Simulation summary

Compound  System  Method  Remark  Result
H2O/2OH defect from one additional water molecule in reduced-density a-InGaZnO4 (5.24 g/cm³)  at a site beside a void where it rests at charge 0 as two hydroxyls, with O bonded to Zn at 2.04 Å, In at 2.21 Å, Zn at 2.27 Å, and O bonded to Zn at 1.98 Å, In at 2.15 Å, Fermi level at the conduction band minimum, against water vapour  HSE  a learned potential made the glass; not checked against measurements, and a related check on crystals missed; without dispersion; one site in one model  charged-state formation energy (q = 0) -1.23 eV
RuH2(PF3)3 on Ru(0001)  -  rev-vdW-DF2  this method missed its lab check; some starts fell apart, so it may be short-lived  formation energy relative to Ru(s), HF(g), PH3(g) and H2(g) -8.42 eV
MoHBr3 on Mo(110)  -  r2SCAN+rVV10//rev-vdW-DF2  the same calculation in rev-vdW-DF2 missed its lab check; some starts fell apart, so it may be short-lived  energy of formation from Mo(s), HBr(g) and H2(g) -6.42 eV
CH3N(C)CH2 adsorbed on Ir(111)  -  RPBE//rev-vdW-DF2  the same calculation in rev-vdW-DF2 missed its lab check  ΔEf (vs. CH4(g), NH3(g), H2(g)) 4.20 eV
BO on Rh(111)  -  RPBE//rev-vdW-DF2  the same calculation in rev-vdW-DF2 missed its lab check  ΔEf (vs. BH3(g), H2O(g), H2(g)) -1.71 eV